{"compound": "a-InGaZnO₄ obtained at a quenching rate of 3 K ps⁻¹", "system": "O atom (bonded to 1 In, 1 Ga and 1 Zn at 1.82 to 2.09 Å), melt-quench model no. 5, without defects", "method": "r²SCAN", "remark": "such values missed their lab check; a learned potential made the glass", "¹⁷O quadrupolar coupling constant C_Q [MHz]": 5.73, "asymmetry parameter of the nuclear quadrupole interaction": 0.55}
{"compound": "amorphous oxide with a metal composition of In:Ga:Zn = 5:1:3", "system": "O atom (bonded to 3 In and 1 Zn; 3.58 Å from the defect) at interstitial H (charge +1; as a hydroxyl; nearest metals Zn at 2.2 Å, Ga at 2.5 Å, In at 2.7 Å, In at 2.7 Å and In at 2.7 Å)", "method": "LAK on r²SCAN geometries", "remark": "such values missed their lab check; a learned potential made the glass; the structure isn't a minimum in HSE06", "¹⁷O quadrupolar coupling constant C_Q [MHz]": -2.33}
{"compound": "amorphous oxide with a metal composition of In:Ga:Zn = 4:2:3", "system": "O atom (bonded to 1 Ga and 3 Zn at 1.90 to 2.09 Å), melt-quench model no. 6, without defects", "method": "HSE06 on r²SCAN geometries", "remark": "such values missed their lab check; a learned potential made the glass; the sign means little, as η is near 1", "¹⁷O quadrupolar coupling constant C_Q [MHz]": -2.26}
{"compound": "indium gallium oxide (amorphous, 2 In per 1 Ga)", "system": "O atom (bonded to 3 In at 2.05 to 2.15 Å), melt-quench model no. 2, without defects", "method": "LAK on r²SCAN geometries", "remark": "such values missed their lab check; a learned potential made the glass", "¹⁷O quadrupolar coupling constant C_Q [MHz]": 4.23}
{"compound": "indium gallium oxide (amorphous, 3 In per 1 Ga)", "system": "O atom (bonded to 1 In and 2 Ga; 2.29 Å from the defect) at interstitial H (charge -1; as H on metal; nearest metals In at 1.8 Å, In at 1.9 Å, Ga at 2.8 Å, Ga at 3.0 Å and Ga at 3.7 Å)", "method": "HSE06 on r²SCAN geometries", "remark": "such values missed their lab check; a learned potential made the glass; usually not the lowest form at this charge", "¹⁷O quadrupolar coupling constant C_Q [MHz]": -5.81}
{"compound": "indium zinc oxide (amorphous, 1 In per 2 Zn)", "system": "O atom (bonded to 2 In and 2 Zn; 3.41 Å from the defect) at an O vacancy (charge +2; the missing O was bonded to 4 In; nearest metals In at 2.1 Å, In at 2.2 Å, In at 2.4 Å, In at 2.8 Å and Zn at 3.0 Å)", "method": "LAK on r²SCAN geometries", "remark": "such values missed their lab check; a learned potential made the glass; includes a lasting rearrangement of the glass", "¹⁷O quadrupolar coupling constant C_Q [MHz]": 2.19}
{"compound": "amorphous oxide with a metal composition of In:Ga:Zn = 2:2:1", "system": "O atom (bonded to 2 In and 1 Ga at 1.82 to 2.15 Å), melt-quench model no. 7, without defects", "method": "r²SCAN", "remark": "such values missed their lab check; a learned potential made the glass; the sign means little, as η is near 1", "¹⁷O quadrupolar coupling constant C_Q [MHz]": 4.17, "asymmetry parameter of the nuclear quadrupole interaction": 0.93}
{"compound": "a-In₂O₃", "system": "O atom (bonded to 4 In; 2.61 Å from the defect) at an O vacancy holding one H (charge -1; as H on metal; the missing O was bonded to 3 In; nearest metals In at 1.4 Å, In at 1.9 Å, In at 2.3 Å, In at 3.1 Å and In at 3.8 Å)", "method": "LAK on r²SCAN geometries", "remark": "such values missed their lab check; a learned potential made the glass; metals trap two of the electrons, and in HSE06 such forms are almost never as stable as charge +1; the sign means little, as η is near 1", "¹⁷O quadrupolar coupling constant C_Q [MHz]": 1.99}